Computed values

DFT (r2SCAN) run on lead cadmium sulfide PbCd4S5 (space group I4/mmm), lattice parameters set to PbCd4Se5 values finished: calculated band gap = 0.00 eV
PBEsol+DMFT run on CuNb2CS2 (space group P3m1) finished: calculated band gap = 0.00 eV
hybrid DFT (HSE06) run on beryllium gallium telluride BeGa2Te4 (space group I-4), under biaxial strain of +1% in the (001) plane finished: calculated band gap = 1.67 eV
DFT (LDA) run on C2H6Cd (space group P2_1/c) finished: calculated band gap = 3.69 eV
DFT (LDA) run on C6H8P2O4 (space group P2_1/c) finished: calculated band gap = 2.22 eV
hybrid DFT (HSE06) run on sodium scandium selenide NaScSe2 (space group P6_3/mmc), lattice parameters set to NaScS2 values finished: calculated band gap = 1.70 eV
PBEsol+DMFT run on Heusler AlCo2Ta, under biaxial strain of +2% in the (110) plane finished: calculated band gap = 0.00 eV
hybrid DFT (HSE06) run on Fe2TeSeS2 (space group Pm), under biaxial strain of +1% in the (100) plane (remark: doubtful) finished: calculated band gap = 0.45 eV
hybrid DFT (HSE06) run on K2TeBr4I2 (space group C2/m) finished: calculated band gap = 2.58 eV
DFT (LDA) run on Mg2CoAl (space group P63/mmc) finished: calculated band gap = 0.00 eV
DFT (r2SCAN) run on MgCdScN (space group Pm), Pm order with 33% unlike pairs (remark: doubtful: the gap is so narrow that the bands may be crossed or inverted) finished: calculated band gap = 0.10 eV
BEEF-vdW run on copper gold antimonide Cu2Au3Sb (space group Cmmm) finished: calculated band gap = 0.00 eV
evGW0@PBEsol run on ordered Sn0.5Si0.5N (space group Ima2) finished: calculated band gap = 1.27 eV
DFT-PBEsol run on U4Ir4TlIn (space group P4/m) finished: calculated band gap = 0.00 eV
LAK run on zirconium oxide Zr2O (space group P-3m1) finished: calculated band gap = 0.00 eV
hybrid DFT (HSE06) run on PbB2ZrO6 (space group R-3), P = 4 GPa finished: calculated band gap = 5.43 eV
sX-LDA run on HI3 (space group P2_1/m), P = 4.5 GPa finished: calculated band gap = 0.57 eV
sX-LDA run on GeHfO3 (space group P4mm) finished: calculated band gap = 2.16 eV
DFT-PBEsol run on Pb6Si3C (space group I-4m2) finished: calculated band gap = 0.00 eV
SCAN run on silver gold mercury sulfide AgAu3Hg4S4 (space group P-1), under biaxial strain of +3% in the (100) plane finished: calculated band gap = 1.10 eV
r²SCANh run on lanthanum bismuth indium oxide LaBiIn2O6 (space group P-6m2) finished: calculated band gap = 2.33 eV
hybrid DFT (HSE06) run on Fe4Pt3Mn (space group C2/m) finished: calculated band gap = 0.00 eV
hybrid DFT (HSE06) run on BaAuSn (space group P63/mmc) finished: calculated band gap = 0.00 eV
TM run on VSn3Se8 (space group P-3m1) finished: calculated band gap = 0.00 eV